{"formula": "La2ZnGaI", "sg": "P-6m2", "xc": "r2SCAN", "magnetic moment per atom [μ_B/atom]": 0.00}
{"formula": "ScTaO4", "sg": "C2/m, no. 12", "xc": "r2SCAN", "magnetic moment per atom [μ_B/atom]": 0.00}
{"formula": "Li2PtGa", "sg": "P42/mmc, no. 131", "xc": "r2SCAN", "magnetic moment per atom [μ_B/atom]": 0.00}
{"formula": "Cs2PbSnBr6", "sg": "Fm-3m, no. 225", "xc": "r²SCAN+rVV10", "magnetic moment per atom [μ_B/atom]": 0.00}
{"formula": "HfBCl", "sg": "P-3m1, no. 164", "xc": "r²SCAN+rVV10", "magnetic moment per atom [μ_B/atom]": 0.00}
{"formula": "orthorhombic BaBr2", "sg": "Pnma, no. 62", "xc": "r²SCAN+rVV10", "magnetic moment per atom [μ_B/atom]": 0.00}
{"formula": "TlPbSe2", "sg": "P4/mmm", "xc": "PBEsol", "magnetic moment per atom [μ_B/atom]": 0.00}
{"formula": "Lu2(BO3)F3", "sg": "R32, no. 155", "xc": "HSE06", "magnetic moment per atom [μ_B/atom]": 0.00}
{"formula": "CuBe3", "sg": "P63/mmc, no. 194", "xc": "r2SCAN", "magnetic moment per atom [μ_B/atom]": 0.00}
{"formula": "Cs2Cr2O7", "sg": "Cm, no. 8", "xc": "r2SCAN", "magnetic moment per atom [μ_B/atom]": 0.00}
{"formula": "NaIrSnH6", "sg": "F-43m, no. 216", "xc": "r2SCAN", "magnetic moment per atom [μ_B/atom]": 0.00}
{"formula": "InAlSiS4", "sg": "I222", "xc": "r2SCAN", "magnetic moment per atom [μ_B/atom]": 0.00}
{"formula": "RbLa2CuTeS3", "sg": "Cmcm, no. 63", "xc": "r2SCAN", "magnetic moment per atom [μ_B/atom]": 0.00}
{"formula": "CaSeO3", "sg": "P21/m", "xc": "optB86b-vdW", "magnetic moment per atom [μ_B/atom]": 0.00}
{"formula": "NH4Na2I3", "sg": "Cm, no. 8", "xc": "r²SCAN+rVV10", "magnetic moment per atom [μ_B/atom]": 0.00}
{"formula": "GaBr2O4(ClO2)", "sg": "C2, no. 5", "xc": "r2SCAN", "magnetic moment per atom [μ_B/atom]": 0.00}